{"compound": "cubic gallium(III) phosphide", "system": "phosphorus vacancy (V(P)), charge 0, spin 1/2, about Cs symmetry, nucleus: P with 4 Ga at 2.35 to 2.38 Å, 4.57 Å from the atom with the most spin, mean of 2 alike", "method": "PBEsol on HSE06 geometries", "remark": "this charge is never the stable one; the isotropic part lacks core polarization; in a test radical the isotropic part was over 25% off the all-electron value", "isotropic ³¹P hyperfine coupling a [MHz]": 97.5, "axial ³¹P hyperfine coupling b (A∥ = a + 2b) [MHz]": 11.9}
{"compound": "beta-trisilicon tetranitride", "system": "carbon–phosphorus complex (C(Si)–P(Si)), charge 0, spin 1/2, about C1 symmetry, nucleus: P with 4 N at 1.54 to 1.69 Å, part of the defect, 3.36 Å from the atom with the most spin", "method": "hybrid DFT (HSE06)", "remark": "the isotropic part lacks core polarization", "isotropic ³¹P hyperfine coupling a [MHz]": 5.46, "axial ³¹P hyperfine coupling b (A∥ = a + 2b) [MHz]": -0.96}
{"compound": "zinc-blende indium(III) phosphide", "system": "indium vacancy (V(In)), charge -1, spin 1, about C2v symmetry, nucleus: P with 3 In at 2.56 Å, with the most spin, mean of 2 alike", "method": "r2SCAN on HSE06 geometries", "remark": "a lower, rearranged state exists; the ground state is unsure; the isotropic part lacks core polarization", "isotropic ³¹P hyperfine coupling a [MHz]": 190, "axial ³¹P hyperfine coupling b (A∥ = a + 2b) [MHz]": 109}
{"compound": "4H-carborundum", "space_group": "P63mc, #186", "system": "phosphorus–carbon complex (P(Si)–C(i)), 4H polytype, charge +1, spin 1, on the hexagonal site of Si, about Cs symmetry, nucleus: P with 4 C at 1.70 to 1.82 Å, part of the defect, 2.61 Å from the atom with the most spin", "method": "PBEsol on HSE06 geometries", "remark": "the isotropic part lacks core polarization; in a test radical the isotropic part was over 25% off the all-electron value", "isotropic ³¹P hyperfine coupling a [MHz]": 182, "axial ³¹P hyperfine coupling b (A∥ = a + 2b) [MHz]": 9.30}